First-principles data

According to DFT (PBE), GaAl4PAs4 (space group R3m, no. 160) (-1% biaxial strain parallel to (0001)) has a cell volume per atom of 22.6 A^3/atom.
According to GFN1-xTB (tight binding), Ga5PAs4 (space group R3m) (+1.5% biaxial strain in the (0001) plane) has a cell volume per atom of 24.2 A^3/atom.
At the SevenNet-0 (machine-learned potential) level, Hg3Bi2 (space group Pn-3m, no. 224) shows a cell volume per atom of 36.0 A^3/atom.
At the DFT (LDA) level, PbHgZn3S5 (space group R3m, no. 160) shows a cell volume per atom of 22.6 A^3/atom.
According to DFT (r2SCAN), Ta2NbN3 (space group P-62m, no. 189) has a cell volume per atom of 11.4 A^3/atom.
At the SevenNet-l3i5 (machine-learned potential) level, IrPd3Si4 (space group P4mm) shows a cell volume per atom of 14.5 A^3/atom.
At the PET-MAD-S 1.6 (machine-learned potential) level, HfNb2CN2 (space group Imm2, no. 44) shows a cell volume per atom of 11.3 A^3/atom.
At the SevenNet-l3i5 (machine-learned potential) level, Ca3Mg2 (space group P4/mbm, no. 127) (remark: doubtful: it relaxed to a cell whose proportions differ from the given one's by over 8%) shows a cell volume per atom of 34.6 A^3/atom.
According to DFT (LDA), MoCo2Al (space group Fm-3m, no. 225) ([001] axis strained uniaxially by +3%) has a cell volume per atom of 11.9 A^3/atom.
According to MACE-MPA-0 (machine-learned potential), Sb2S2Te (space group I41md, no. 109) (remark: doubtful: it relaxed to a cell whose proportions differ from the given one's by over 8%) has a cell volume per atom of 34.8 A^3/atom.
According to DFT (LDA), Sn2C3Si3 (space group Cm, no. 8) ([001] axis strained uniaxially by +0.75%) has a cell volume per atom of 14.7 A^3/atom.
According to PET-OMat-S (machine-learned potential), Ce4AuAgCu2 (space group Pmmm, no. 47) has a cell volume per atom of 22.0 A^3/atom.